{"formula": "PbCdBr₂I₂", "sg": "C2/m", "xc": "rVV10", "G_VRH [GPa]": 7.77, "Hill Young's modulus EH [GPa]": 20.50, "Poisson's ratio from the Hill-averaged bulk and shear moduli": 0.318}
{"formula": "GaSnO₃", "sg": "P3̄1m", "xc": "PET-OMat-S (machine-learned potential)", "G_VRH [GPa]": 40.36, "Hill Young's modulus EH [GPa]": 106.1, "C11 [GPa]": 203.4, "C12 [GPa]": 76.53, "C13 [GPa]": 55.26, "C33 [GPa]": 115.9}
{"formula": "Rh₂PtSn", "sg": "P4/mmm", "xc": "PET-OMat-S (machine-learned potential)", "G_VRH [GPa]": 92.87, "Hill Young's modulus EH [GPa]": 239.5, "C11 [GPa]": 282.4, "C12 [GPa]": 130.2, "C13 [GPa]": 150.2, "C33 [GPa]": 279.6}
{"formula": "TaZrN₂", "sg": "Pmc2₁", "xc": "PET-OMAD-S (machine-learned potential)", "G_VRH [GPa]": 57.16, "Hill Young's modulus EH [GPa]": 157.0, "Poisson's ratio from the Hill-averaged bulk and shear moduli": 0.374, "speed of sound (longitudinal, polycrystalline) [km/s]": 5.621, "shear sound speed (polycrystalline) [km/s]": 2.524, "Debye temperature ΘD from the average sound velocity [K]": 352.6}
{"formula": "Ag₆TaNbS₈", "sg": "P4̄m2", "xc": "PET-MAD-S 1.6 (machine-learned potential)", "G_VRH [GPa]": 14.15, "Hill Young's modulus EH [GPa]": 35.00, "C11 [GPa]": 39.99, "C12 [GPa]": 19.14, "C13 [GPa]": 7.14, "C33 [GPa]": 52.57}
{"formula": "MnNi₄Ga₃", "sg": "R3̄m", "xc": "PET-OMat-S (machine-learned potential)", "G_VRH [GPa]": 36.50, "Hill Young's modulus EH [GPa]": 101.3, "C11 [GPa]": 242.2, "C12 [GPa]": 114.8, "C13 [GPa]": 92.75, "C33 [GPa]": 261.5}
{"formula": "Pt4Se3S", "sg": "I-42m", "xc": "r2SCAN", "G_VRH [GPa]": 27.04, "Hill Young's modulus EH [GPa]": 75.63, "max. Γ phonon freq. (computed cell) [cm⁻¹]": 378.3, "Poisson's ratio from the Hill-averaged bulk and shear moduli": 0.398}
{"formula": "K₂CaSnGeS₄", "sg": "Cm", "xc": "PBEsol", "G_VRH [GPa]": 11.74, "Hill Young's modulus EH [GPa]": 30.75, "max. Γ phonon freq. (computed cell) [cm⁻¹]": 327.1, "Poisson's ratio from the Hill-averaged bulk and shear moduli": 0.310, "speed of sound (longitudinal, polycrystalline) [km/s]": 3.673, "shear sound speed (polycrystalline) [km/s]": 1.927}